Calculated properties

At the HSE06+D3(BJ) level, NbPt3Se6Te2 (space group P3m1, #156) (remark: doubtful: it includes the strain energy of another functional's geometry) shows a formation enthalpy of -0.50 eV atom⁻¹.
According to GGA-PBEsol, Cd6SnSiNF (space group F-43m, #216) has a formation enthalpy of 0.18 eV atom⁻¹.
According to RPA@r²SCAN, BaSiAs2O8 (space group C2/m, #12) has a formation enthalpy of -2.25 eV atom⁻¹.
At the PET-MAD-S 1.6 (machine-learned potential) level, Au8In3Sn (space group R3m, #160) shows a formation enthalpy of -0.03 eV atom⁻¹.
At the r²SCAN+D3(BJ) level, Mo2TaVSe8 (space group Pmm2, #25) shows a formation enthalpy of -0.79 eV atom⁻¹.
At the PET-OMat-S (machine-learned potential) level, Cd3HgS3Se (space group P4/mmm, #123) shows a formation enthalpy of -0.36 eV atom⁻¹.
According to GGA-PBEsol, Nb4GaC3 (space group P63/mmc) has a formation enthalpy of -0.67 eV atom⁻¹.
According to SevenNet-l3i5 (machine-learned potential), Sr2RhCoSi2 (space group P-4m2, #115) has a formation enthalpy of -0.65 eV atom⁻¹.
According to r²SCAN+rVV10+SOC, C4H10F4SiS2 (space group P21/c, #14) has a formation enthalpy of -0.95 eV atom⁻¹.
According to r²SCAN, Cd3Se2Te (space group P31m) has a formation enthalpy of -0.68 eV atom⁻¹.
At the MACE-MPA-0 (machine-learned potential) level, FeCo3Al2 (space group P4/mmm) shows a formation enthalpy of -0.41 eV atom⁻¹.
According to MACE-MPA-0 (machine-learned potential), SnGe2Si3N8 (space group Pm, #6) has a formation enthalpy of -0.54 eV atom⁻¹.